[PET-OMat-S (machine-learned potential)] SrFeAl2 (P2_1/m, no. 11): Voigt–Reuss–Hill shear modulus = 30.08 GPa, Young's modulus (Voigt–Reuss–Hill average) = 73.27 GPa, Poisson's ratio (Voigt–Reuss–Hill average) = 0.218, polycrystalline longitudinal elastic wave velocity v_l = 4.662 km/s, transverse wave speed c_T in a polycrystalline solid = 2.800 km/s, elastic Debye temperature θ_D = 332.3 K
[SevenNet-0 (machine-learned potential)] Mg3HgZn3O7 (R3m): Voigt–Reuss–Hill shear modulus = 33.65 GPa, Young's modulus (Voigt–Reuss–Hill average) = 91.89 GPa, C11 = 165.9 GPa, C12 = 85.54 GPa, C13 = 78.10 GPa, C33 = 212.6 GPa
[MACE-MPA-0 (machine-learned potential)] Mn3FePt2Ni6 (Pmm2): Voigt–Reuss–Hill shear modulus = 87.99 GPa, Young's modulus (Voigt–Reuss–Hill average) = 226.3 GPa, Poisson's ratio (Voigt–Reuss–Hill average) = 0.286, polycrystalline longitudinal elastic wave velocity v_l = 5.258 km/s, transverse wave speed c_T in a polycrystalline solid = 2.878 km/s, elastic Debye temperature θ_D = 411.2 K
[PET-OMat-S (machine-learned potential)] Mg4In3Cd (P4/mmm) (remark: doubtful: it relaxed to a cell whose proportions differ from the given one's by over 8%): Voigt–Reuss–Hill shear modulus = 10.91 GPa, Young's modulus (Voigt–Reuss–Hill average) = 30.03 GPa, C11 = 50.06 GPa, C12 = 32.92 GPa, C13 = 35.57 GPa, C33 = 56.86 GPa
[PET-MAD-S 1.6 (machine-learned potential)] TiMo3As8 (Pm, no. 6): Voigt–Reuss–Hill shear modulus = 57.42 GPa, Young's modulus (Voigt–Reuss–Hill average) = 148.4 GPa, Poisson's ratio (Voigt–Reuss–Hill average) = 0.292, polycrystalline longitudinal elastic wave velocity v_l = 5.075 km/s, transverse wave speed c_T in a polycrystalline solid = 2.749 km/s, elastic Debye temperature θ_D = 355.0 K
[PET-OMAD-S (machine-learned potential)] In5GaN5As (P3m1, no. 156): Voigt–Reuss–Hill shear modulus = 29.60 GPa, Young's modulus (Voigt–Reuss–Hill average) = 81.49 GPa, C11 = 155.0 GPa, C12 = 87.50 GPa, C13 = 78.46 GPa, C33 = 193.6 GPa
[MACE-MPA-0+D3(BJ) (machine-learned potential)] GaBr2I (C2/m, no. 12): Voigt–Reuss–Hill shear modulus = 9.57 GPa, Young's modulus (Voigt–Reuss–Hill average) = 24.25 GPa, Poisson's ratio (Voigt–Reuss–Hill average) = 0.267
[EAM (force field)] CoPt2Pd (P4/mmm, no. 123): Voigt–Reuss–Hill shear modulus = 64.48 GPa, Young's modulus (Voigt–Reuss–Hill average) = 178.2 GPa, C11 = 365.8 GPa, C12 = 188.3 GPa, C13 = 225.2 GPa, C33 = 273.2 GPa
[SevenNet-l3i5 (machine-learned potential)] LaSb2O4Cl (P4/mmm, no. 123): Voigt–Reuss–Hill shear modulus = 18.92 GPa, Young's modulus (Voigt–Reuss–Hill average) = 51.69 GPa, C11 = 152.5 GPa, C12 = 70.87 GPa, C13 = 25.73 GPa, C33 = 78.95 GPa
[PET-OMat-S (machine-learned potential)] PdIn4 (I41/a): Voigt–Reuss–Hill shear modulus = 10.86 GPa, Young's modulus (Voigt–Reuss–Hill average) = 30.13 GPa, C11 = 69.09 GPa, C12 = 33.14 GPa, C13 = 30.64 GPa, C33 = 74.76 GPa
[MACE-MPA-0 (machine-learned potential)] MnFe2PdCo2 (P4mm, no. 99): Voigt–Reuss–Hill shear modulus = 69.02 GPa, Young's modulus (Voigt–Reuss–Hill average) = 182.8 GPa, C11 = 238.5 GPa, C12 = 116.3 GPa, C13 = 161.1 GPa, C33 = 210.3 GPa
[SevenNet-l3i5 (machine-learned potential)] Ni3Pt9Al4 (Amm2, no. 38): Voigt–Reuss–Hill shear modulus = 64.14 GPa, Young's modulus (Voigt–Reuss–Hill average) = 174.5 GPa, Poisson's ratio (Voigt–Reuss–Hill average) = 0.361, polycrystalline longitudinal elastic wave velocity v_l = 4.458 km/s, transverse wave speed c_T in a polycrystalline solid = 2.082 km/s, elastic Debye temperature θ_D = 287.5 K
[HSE12] Sr2In (P-62m, no. 189): Voigt–Reuss–Hill shear modulus = 14.38 GPa, Young's modulus (Voigt–Reuss–Hill average) = 35.45 GPa, C11 = 42.73 GPa, C12 = 14.73 GPa, C13 = 14.49 GPa, C33 = 29.32 GPa
[PET-OMat-S (machine-learned potential)] Hf2VSi2 (P4/mbm, no. 127): Voigt–Reuss–Hill shear modulus = 104.4 GPa, Young's modulus (Voigt–Reuss–Hill average) = 253.3 GPa, C11 = 269.4 GPa, C12 = 101.8 GPa, C13 = 86.06 GPa, C33 = 242.2 GPa
[PBEsol] Rb5AgO2Te (P4/mmm, no. 123): Voigt–Reuss–Hill shear modulus = 9.57 GPa, Young's modulus (Voigt–Reuss–Hill average) = 25.04 GPa, C11 = 39.29 GPa, C12 = 8.40 GPa, C13 = 13.72 GPa
[vdW-DF2] Zr2MnIn (P4/mmm, no. 123) (remark: doubtful: differences from other cells or methods may come from unequal k-meshes, smearings or other settings): Voigt–Reuss–Hill shear modulus = 34.99 GPa, Young's modulus (Voigt–Reuss–Hill average) = 93.19 GPa, C44 = 32.69 GPa
[MACE-MPA-0 (machine-learned potential)] MnCoZn6 (Fm-3m, no. 225): Voigt–Reuss–Hill shear modulus = 45.74 GPa, Young's modulus (Voigt–Reuss–Hill average) = 119.3 GPa, C11 = 130.3 GPa, C12 = 86.88 GPa, C44 = 74.90 GPa, Poisson's ratio (Voigt–Reuss–Hill average) = 0.304
[PET-OMat-S (machine-learned potential)] Cu4RuAl5 (P4/mmm, no. 123): Voigt–Reuss–Hill shear modulus = 52.39 GPa, Young's modulus (Voigt–Reuss–Hill average) = 138.9 GPa, C11 = 166.2 GPa, C12 = 112.7 GPa, C13 = 112.4 GPa, C33 = 186.2 GPa
[PBEsol] RhCo2Ru2Al5 (P4/mmm, no. 123): Voigt–Reuss–Hill shear modulus = 117.1 GPa, Young's modulus (Voigt–Reuss–Hill average) = 295.4 GPa, C11 = 327.6 GPa, C12 = 147.6 GPa, C13 = 138.8 GPa, C33 = 348.9 GPa
[PET-OMAD-S (machine-learned potential)] MgCdZnHgSe4 (Pmm2): Voigt–Reuss–Hill shear modulus = 16.01 GPa, Young's modulus (Voigt–Reuss–Hill average) = 43.53 GPa, Poisson's ratio (Voigt–Reuss–Hill average) = 0.359, polycrystalline longitudinal elastic wave velocity v_l = 3.586 km/s, transverse wave speed c_T in a polycrystalline solid = 1.679 km/s, elastic Debye temperature θ_D = 189.3 K
[PET-MAD-S 1.6 (machine-learned potential)] Li2InBS4 (Aem2, no. 39): Voigt–Reuss–Hill shear modulus = 24.89 GPa, Young's modulus (Voigt–Reuss–Hill average) = 63.38 GPa, highest Γ-point phonon frequency of the simulation cell = 702.5 cm⁻¹, ΔE vs. I-4 order = 32.98 meV atom⁻¹, Poisson's ratio (Voigt–Reuss–Hill average) = 0.273, polycrystalline longitudinal elastic wave velocity v_l = 5.226 km/s
[MACE-MPA-0 (machine-learned potential)] KLiHgAs (R3m, no. 160): Voigt–Reuss–Hill shear modulus = 9.00 GPa, Young's modulus (Voigt–Reuss–Hill average) = 23.40 GPa, C11 = 47.82 GPa, C12 = 18.03 GPa, C13 = 9.39 GPa, C33 = 22.42 GPa
[PBEsol] LaScCu2O4 (P-3m1, no. 164): Voigt–Reuss–Hill shear modulus = 26.06 GPa, Young's modulus (Voigt–Reuss–Hill average) = 72.89 GPa, C11 = 152.4 GPa, C12 = 78.82 GPa, C13 = 98.36 GPa
[r2SCAN] Zr3S (P6_322, no. 182): Voigt–Reuss–Hill shear modulus = 39.78 GPa, Young's modulus (Voigt–Reuss–Hill average) = 107.1 GPa, C11 = 166.6 GPa, C12 = 87.20 GPa, C13 = 94.89 GPa, C33 = 158.7 GPa
[GFN1-xTB (tight binding)] Pb5MgSe3Te3 (P3m1, no. 156): Voigt–Reuss–Hill shear modulus = 30.16 GPa, Young's modulus (Voigt–Reuss–Hill average) = 80.11 GPa, C11 = 112.0 GPa, C12 = 55.96 GPa, C13 = 66.70 GPa, C33 = 95.51 GPa
[EAM (force field)] Ti (Fm-3m, no. 225): Voigt–Reuss–Hill shear modulus = 34.04 GPa, Young's modulus (Voigt–Reuss–Hill average) = 91.57 GPa, C11 = 119.9 GPa, C12 = 87.86 GPa, C44 = 56.01 GPa, Poisson's ratio (Voigt–Reuss–Hill average) = 0.345 [lab value: Ti (P63/mmc): Young's modulus = 120 GPa (polycrystal, 99.4 wt.% purity), Poisson's ratio = 0.321 (293 K); Ti (hexagonal, P63/mmc): shear modulus = 44 GPa]
[PET-OMat-S+D3(BJ) (machine-learned potential)] Rb2CaMgSb2 (P-4m2, no. 115), at the lattice parameters of Rb2CaMgBi2: Voigt–Reuss–Hill shear modulus = 11.41 GPa, Young's modulus (Voigt–Reuss–Hill average) = 27.84 GPa, C11 = 37.12 GPa, C12 = 6.43 GPa, C13 = 9.58 GPa, C33 = 25.32 GPa
[MACE-MPA-0 (machine-learned potential)] Mn2AgSnTe4 (I-42m, no. 121): Voigt–Reuss–Hill shear modulus = 7.06 GPa, Young's modulus (Voigt–Reuss–Hill average) = 19.83 GPa, Poisson's ratio (Voigt–Reuss–Hill average) = 0.405, polycrystalline longitudinal elastic wave velocity v_l = 2.950 km/s, transverse wave speed c_T in a polycrystalline solid = 1.177 km/s, elastic Debye temperature θ_D = 122.0 K
[GFN1-xTB (tight binding)] PdRu8 (I4/mmm, no. 139): Voigt–Reuss–Hill shear modulus = 83.89 GPa, Young's modulus (Voigt–Reuss–Hill average) = 216.6 GPa, C11 = 224.4 GPa, C12 = 161.3 GPa, C13 = 123.0 GPa, C33 = 292.1 GPa
[PBEsol] NaInGa4Se8 (P-42m, no. 111): Voigt–Reuss–Hill shear modulus = 7.92 GPa, Young's modulus (Voigt–Reuss–Hill average) = 21.70 GPa, C11 = 50.23 GPa, C12 = 39.56 GPa, C13 = 15.38 GPa
[r2SCAN] SrCa4Bi2O2 (Pmm2): Voigt–Reuss–Hill shear modulus = 32.84 GPa, Young's modulus (Voigt–Reuss–Hill average) = 81.61 GPa, Poisson's ratio (Voigt–Reuss–Hill average) = 0.242, polycrystalline longitudinal elastic wave velocity v_l = 4.351 km/s, transverse wave speed c_T in a polycrystalline solid = 2.537 km/s
[optB86b-vdW] CO2 (P4_2/mnm, no. 136): Voigt–Reuss–Hill shear modulus = 3.95 GPa, Young's modulus (Voigt–Reuss–Hill average) = 10.39 GPa, C11 = 10.08 GPa, C12 = 8.92 GPa, C13 = 8.21 GPa [lab value: CO2 (solid, Pa-3): Young's modulus = 13.12 GPa (80 K)]